{"formula": "LaCu3B", "sg": "Pm-3m", "xc": "PET-OMAD-S (machine-learned potential)", "wavenumber of the lowest-lying optical phonon at the Brillouin zone centre (negative if imaginary) [cm-1]": -114.9}
{"formula": "Hf2PtAu", "sg": "Cmmm", "xc": "MACE-MPA-0 (machine-learned potential)", "wavenumber of the lowest-lying optical phonon at the Brillouin zone centre (negative if imaginary) [cm-1]": -61.40}
{"formula": "CuHfSc2", "sg": "P4/mmm", "case": "under uniaxial strain of +0.5% in the [001] direction", "xc": "DFT (PBEsol)", "wavenumber of the lowest-lying optical phonon at the Brillouin zone centre (negative if imaginary) [cm-1]": 105.4}
{"formula": "GaMoO4", "sg": "Cmmm", "xc": "PET-OMat-S (machine-learned potential)", "remark": "doubtful: it relaxed to a cell whose proportions differ from the given one's by over 8%", "wavenumber of the lowest-lying optical phonon at the Brillouin zone centre (negative if imaginary) [cm-1]": 135.8}
{"formula": "InCdTlCl6", "sg": "P312", "case": "constrained to the TlHgInCl6 lattice", "xc": "DFT (PBEsol)", "wavenumber of the lowest-lying optical phonon at the Brillouin zone centre (negative if imaginary) [cm-1]": 32.80}
{"formula": "Hg2ZnMgS4", "sg": "Cm", "xc": "SevenNet-l3i5 (machine-learned potential)", "wavenumber of the lowest-lying optical phonon at the Brillouin zone centre (negative if imaginary) [cm-1]": 26.18}
{"formula": "Au5Pd", "sg": "Cmmm", "case": "constrained to the NiAu5 lattice", "xc": "DFT (r2SCAN)", "wavenumber of the lowest-lying optical phonon at the Brillouin zone centre (negative if imaginary) [cm-1]": 78.24}
{"formula": "ordered Ta1.5Nb2.5Au", "sg": "Amm2", "xc": "DFT (PBEsol)", "wavenumber of the lowest-lying optical phonon at the Brillouin zone centre (negative if imaginary) [cm-1]": 37.86}
{"formula": "CuCNSe", "sg": "P63mc", "xc": "DFT (r2SCAN)", "remark": "doubtful: two programs disagree under PBEsol", "wavenumber of the lowest-lying optical phonon at the Brillouin zone centre (negative if imaginary) [cm-1]": 20.12}
{"formula": "Hf4N", "sg": "Cmmm", "case": "constrained to the Ti4N lattice", "xc": "DFT (PBEsol)", "wavenumber of the lowest-lying optical phonon at the Brillouin zone centre (negative if imaginary) [cm-1]": -45.33}
{"formula": "Zn4S2SeTe", "sg": "P-4m2", "xc": "Stillinger-Weber (force field)", "wavenumber of the lowest-lying optical phonon at the Brillouin zone centre (negative if imaginary) [cm-1]": 73.26}
{"formula": "CsCl-type PdMn", "case": "(001) plane strained biaxially by -2.4%", "xc": "hybrid DFT (HSE06)", "remark": "not the ground state", "wavenumber of the lowest-lying optical phonon at the Brillouin zone centre (negative if imaginary) [cm-1]": 191.2}